HSE06 on r2SCAN geometries run on a-In-Ga-O (cation ratio In:Ga = 2:1), In atom (bonded to 6 O; 3.72 Å from the defect) at an O vacancy (charge 0; the missing O was bonded to 2 In and 2 Ga; nearest metals Ga at 1.6 Å, Ga at 1.7 Å, In at 2.6 Å, In at 2.8 Å and Ga at 3.4 Å) (remark: such values missed their lab check, which had only other elements; a learned potential made the glass; includes a lasting rearrangement of the glass) finished: quadrupole coupling C_Q of ¹¹⁵In = 196 MHz
HSE06 on r2SCAN geometries run on a-In-Zn-O (cation ratio In:Zn = 2:1), In atom (bonded to 5 O; 3.63 Å from the defect) at an O vacancy (charge +2; the missing O was bonded to 4 In and 1 Zn; nearest metals In at 2.3 Å, In at 2.3 Å, Zn at 2.4 Å, In at 2.4 Å and In at 2.5 Å) (remark: such values missed their lab check, which had only other elements; a learned potential made the glass) finished: quadrupole coupling C_Q of ¹¹⁵In = 233 MHz
r2SCAN meta-GGA run on amorphous In-Ga oxide (In:Ga = 1:5), In atom (with a share of the trapped electrons; neighbours O at 2.24, 2.25, 2.27 and 2.28 Å; nearest metal In at 2.95 Å; 5.06 Å from the defect) at interstitial H (charge -1; as a hydroxyl; nearest metals Ga at 2.4 Å, Ga at 2.7 Å, In at 2.7 Å, Ga at 2.8 Å and In at 3.2 Å) (remark: such values missed their lab check, which had only other elements; a learned potential made the glass; it may ionize in a larger cell; metals trap two of the electrons, and in HSE06 such forms are almost never as stable as charge +1) finished: quadrupole coupling C_Q of ¹¹⁵In = 332 MHz, field-gradient asymmetry η = 0.64
HSE06 on r2SCAN geometries run on amorphous oxide with a metal composition of In:Ga:Zn = 3:1:2, In atom (bonded to 6 O; to 5 O without the defect; 3.98 Å from the defect) at an O vacancy holding two H (charge +2; as one H on metal and a hydroxyl; the missing O was bonded to 4 In; nearest metals In at 2.1 Å, In at 2.3 Å, In at 2.3 Å, In at 2.6 Å and Ga at 3.5 Å) (remark: such values missed their lab check, which had only other elements; a learned potential made the glass) finished: quadrupole coupling C_Q of ¹¹⁵In = 134 MHz
HSE06 on r2SCAN geometries run on a-In-Zn-O (cation ratio In:Zn = 5:1), In atom (bonded to 5 O; 2.62 Å from the defect) at an O vacancy holding two H (charge +2; as one H on metal and a hydroxyl; the missing O was bonded to 3 In; nearest metals In at 1.9 Å, In at 2.2 Å, In at 2.7 Å, In at 3.1 Å and In at 3.3 Å) (remark: such values missed their lab check, which had only other elements; a learned potential made the glass) finished: quadrupole coupling C_Q of ¹¹⁵In = 265 MHz
LAK on r2SCAN geometries run on In2O3 in the amorphous state, In atom (with a share of the trapped electrons; neighbours O at 2.14, 2.20, 2.20, 2.28 and 2.30 Å; nearest metal In at 3.14 Å; 2.22 Å from the defect) at an O vacancy (charge 0; the missing O was bonded to 4 In; nearest metals In at 2.0 Å, In at 2.2 Å, In at 2.5 Å, In at 2.5 Å and In at 3.4 Å) (remark: such values missed their lab check, which had only other elements; a learned potential made the glass; it may ionize in a larger cell; the sign means little, as η is near 1) finished: quadrupole coupling C_Q of ¹¹⁵In = 141 MHz, field-gradient asymmetry η = 0.88
LAK on r2SCAN geometries run on amorphous oxide with a metal composition of In:Ga:Zn = 1:3:6, In atom (bonded to 5 O; 3.72 Å from the defect) at interstitial H (charge -1; as H on metal; nearest metals Zn at 1.6 Å, Zn at 1.8 Å, Ga at 2.5 Å, Zn at 3.1 Å and In at 3.2 Å) (remark: such values missed their lab check, which had only other elements; a learned potential made the glass; usually not the lowest form at this charge) finished: quadrupole coupling C_Q of ¹¹⁵In = 167 MHz
LAK on r2SCAN geometries run on amorphous oxide with a metal composition of In:Ga:Zn = 1:4:1, In atom (bonded to 6 O; 3.99 Å from the defect) at interstitial H (charge -1; as a hydroxyl; nearest metals Ga at 2.4 Å, Ga at 2.5 Å, In at 2.5 Å, Ga at 3.3 Å and Ga at 3.5 Å) (remark: such values missed their lab check, which had only other elements; a learned potential made the glass; the structure isn't a minimum in HSE06; metals trap two of the electrons, and in HSE06 such forms are almost never as stable as charge +1; includes a lasting rearrangement of the glass; the sign means little, as η is near 1) finished: quadrupole coupling C_Q of ¹¹⁵In = 106 MHz
HSE06 on r2SCAN geometries run on amorphous oxide with a metal composition of In:Ga:Zn = 2:3:1, In atom (bonded to 5 O; to 6 O without the defect; 2.53 Å from the defect) at an O vacancy (charge +2; the missing O was bonded to 2 In and 2 Ga; nearest metals Ga at 2.2 Å, In at 2.4 Å, In at 2.5 Å, Ga at 3.0 Å and Ga at 3.3 Å) (remark: such values missed their lab check, which had only other elements; a learned potential made the glass) finished: quadrupole coupling C_Q of ¹¹⁵In = 331 MHz
r2SCAN meta-GGA run on amorphous In-Ga oxide (In:Ga = 1:2), In atom (bonded to 5 O; 3.57 Å from the defect) at an O vacancy holding two H (charge +2; as one H on metal and a hydroxyl; the missing O was bonded to 2 Ga; nearest metals Ga at 1.8 Å, Ga at 2.0 Å, Ga at 2.7 Å, In at 3.3 Å and In at 3.5 Å) (remark: such values missed their lab check, which had only other elements; a learned potential made the glass) finished: quadrupole coupling C_Q of ¹¹⁵In = -244 MHz, field-gradient asymmetry η = 0.81
r2SCAN with semicore states run on amorphous oxide with a metal composition of In:Ga:Zn = 3:1:1, In atom (bonded to 6 O at 2.05 to 2.34 Å), non-defective cell, melt-quench realization 7 (remark: such values missed their lab check, which had only other elements; a learned potential made the glass) finished: quadrupole coupling C_Q of ¹¹⁵In = -321 MHz
LAK on r2SCAN geometries run on a-In-Ga-O (cation ratio In:Ga = 1:1), In atom (bonded to 5 O at 2.06 to 2.35 Å), non-defective cell, melt-quench realization 5 (remark: such values missed their lab check, which had only other elements; a learned potential made the glass) finished: quadrupole coupling C_Q of ¹¹⁵In = 137 MHz
LAK on r2SCAN geometries run on amorphous In-Ga-Zn oxide (In:Ga:Zn = 10:1:1), In atom (bonded to 6 O at 2.10 to 2.44 Å), defect-free, quenched sample 7 (remark: such values missed their lab check, which had only other elements; a learned potential made the glass; the sign means little, as η is near 1) finished: quadrupole coupling C_Q of ¹¹⁵In = 137 MHz
r2SCAN with semicore states run on a-In-Ga-O (cation ratio In:Ga = 3:1), In atom (bonded to 5 O at 2.09 to 2.23 Å), non-defective cell, melt-quench realization 6 (remark: such values missed their lab check, which had only other elements; a learned potential made the glass) finished: quadrupole coupling C_Q of ¹¹⁵In = 191 MHz
LAK on r2SCAN geometries run on low-density amorphous InGaZnO4 (5.53 g/cm³), In atom (with a share of the trapped electrons; neighbours O at 2.22, 2.23 and 2.26 Å; H at 1.82 Å; nearest metal In at 2.84 Å; 1.82 Å from the defect) at an O vacancy with one H 2.5 Å away (charge -1; as H on metal; the missing O was bonded to 4 In; the metals nearest to the vacant site are In at 1.9 Å, In at 2.0 Å, In at 2.5 Å, In at 2.7 Å and Ga at 3.6 Å) (remark: such values missed their lab check, which had only other elements; a learned potential made the glass; metals trap two of the electrons, and in HSE06 such forms are almost never as stable as charge +1; includes a lasting rearrangement of the glass) finished: quadrupole coupling C_Q of ¹¹⁵In = -337 MHz, field-gradient asymmetry η = 0.31
LAK on r2SCAN geometries run on a-In-Zn-O (cation ratio In:Zn = 1:1), In atom (with a share of the trapped electrons; neighbours O at 2.07, 2.12 and 2.35 Å; nearest metal Zn at 2.63 Å; 3.38 Å from the defect) at interstitial H (charge -1; as a hydroxyl; nearest metals Zn at 2.4 Å, Zn at 2.5 Å, Zn at 2.6 Å, Zn at 2.8 Å and In at 3.3 Å) (remark: such values missed their lab check, which had only other elements; a learned potential made the glass; it may ionize in a larger cell; metals trap two of the electrons, and in HSE06 such forms are almost never as stable as charge +1; the sign means little, as η is near 1) finished: quadrupole coupling C_Q of ¹¹⁵In = -375 MHz, field-gradient asymmetry η = 0.84